DFT results

Calculations on tetragonal CaLaRu4Si4 [No. 123] with r2SCAN+rVV10 yield a La EFG V_zz of -21.11 10²¹ V/m², a field-gradient asymmetry (V_xx − V_yy)/V_zz at the La nucleus of 0.00, a highest nuclear quadrupole resonance frequency of lanthanum-139 of 22.54 MHz and a ¹³⁹La quadrupolar coupling constant of 105.17 MHz.
Calculations on tetragonal LaOs2GeSi [No. 129] with r2SCAN+rVV10 yield a La EFG V_zz of -20.04 10²¹ V/m², a field-gradient asymmetry (V_xx − V_yy)/V_zz at the La nucleus of 0.00 and a highest nuclear quadrupole resonance frequency of lanthanum-139 of 21.39 MHz.
With r2SCAN+rVV10, we obtain for rhombohedral KLaTe2 [No. 166] (element: La) a La EFG V_zz of 1.67 10²¹ V/m², a field-gradient asymmetry (V_xx − V_yy)/V_zz at the La nucleus of 0.00, a ¹³⁹La quadrupolar coupling constant of 8.33 MHz and a highest nuclear quadrupole resonance frequency of lanthanum-139 of 1.78 MHz.
With r2SCAN+rVV10, we obtain for tetragonal LaRuOsGe2 [No. 119] a La EFG V_zz of -19.55 10²¹ V/m², a field-gradient asymmetry (V_xx − V_yy)/V_zz at the La nucleus of 0.00 and a highest nuclear quadrupole resonance frequency of lanthanum-139 of 20.87 MHz.
Calculations on cubic CaLa3SnSe3 [No. 221] (element: La) with r2SCAN+rVV10 yield a La EFG V_zz of -11.37 10²¹ V/m², a field-gradient asymmetry (V_xx − V_yy)/V_zz at the La nucleus of 0.00, a ¹³⁹La quadrupolar coupling constant of 56.63 MHz and a highest nuclear quadrupole resonance frequency of lanthanum-139 of 12.14 MHz.